Computed values

At the TASK level, an O vacancy near the interface of amorphous HfO2 on amorphous SiO2 (0.8 Å into the amorphous SiO2 from interface 1) (remark: one site in one model; a metastable level in HSE06; the same calculation in HSE06 missed its lab check) shows a (+1/0) charge transition level above the VBM of amorphous HfO$_2$ of 0.60 eV.